{"formula": "AgMg2GaS4", "sg": "I-42m", "xc": "DFT-r2SCAN", "ΔH_f [eV/atom]": -1.16}
{"formula": "Au2Ga2Se3Te", "sg": "R3m", "xc": "LDA+SOC", "ΔH_f [eV/atom]": -0.03}
{"formula": "Cl1 F1 I1 La1", "sg": "R3m, rhombohedral", "xc": "PBEsol+D3(BJ)", "ΔH_f [eV/atom]": -2.99}
{"formula": "Au5 F8 La1", "sg": "I-4m2, tetragonal", "xc": "DFT-PBEsol", "ΔH_f [eV/atom]": -1.42}
{"formula": "Be2 Cd1 S2 Se1", "sg": "Cmc2₁, orthorhombic", "xc": "MS-PBEl", "ΔH_f [eV/atom]": -0.85}
{"formula": "In1 Mg2 Rh4 Zr1", "sg": "P4/mmm, tetragonal", "xc": "LAK", "ΔH_f [eV/atom]": -0.75}
{"formula": "Cu1 Fe2 Mn1 N1", "sg": "P4/mmm, tetragonal", "xc": "DFT-r2SCAN", "ΔH_f [eV/atom]": -0.12}
{"formula": "In1 Ti1 Zr2", "sg": "P4/mmm, tetragonal", "xc": "OFR2", "ΔH_f [eV/atom]": -0.18}
{"formula": "ZnInAlSeS3", "sg": "P1", "xc": "PET-OMAD-S (machine-learned potential)", "ΔH_f [eV/atom]": -0.79}
{"formula": "Ga4 S1 Se3 Te2", "sg": "R3m, rhombohedral", "xc": "DFT-r2SCAN", "remark": "doubtful: it includes the strain energy of another functional's geometry", "ΔH_f [eV/atom]": -0.40}
{"formula": "Hf1 Mo1 Si4 W2", "sg": "Pm, monoclinic", "xc": "DFT-PBEsol", "ΔH_f [eV/atom]": -0.34}
{"formula": "Mo2 Nb1 Si6", "sg": "C222, orthorhombic", "xc": "MS-B86bl", "ΔH_f [eV/atom]": -0.46}